Simulation summary

amorphous SiO2 surface with an OH density of 4.1 nm⁻², MoO2Cl2 adsorbed on a full inhibitor layer of hexamethyldisilazane (bound by SiMe3(NHSiMe3) + H* → SiC3H9* + SiC3H11N; 2.8 per nm²), 10 Pa gas pressure, 1.45 nm² cell / transition-state theory on optB88-vdW//r²SCAN+rVV10 (remark: not checked against measurements; one patch of a glass that a learned potential made; the slab has a lower form; with estimated vibrations) / common logarithm of the fraction of sites occupied by the intact molecule at equilibrium at 400 °C, disregarding reactions -9.3